Simulation summary

LiKS (P4/nmm) by DFT (LDA) => average volume per atom 19.9 Å³/atom